First-principles data

r2SCAN+rVV10 predicts that a surface Co atom (bonded to 9 Co, and to N of the adsorbate; 0.2 Å above the adsorbate-free surface's top heavy atom) beside intact adsorbed NF3 on clean Co(0001) surface (coverage 1.19 per nm²) (remark: at best metastable, as a reacted form is lower) has a shortest bond length Co-Co of 2.49 Å, a longest bond length Co-Co of 2.53 Å and a bond length Co-N (to the adsorbate) of 2.00 Å.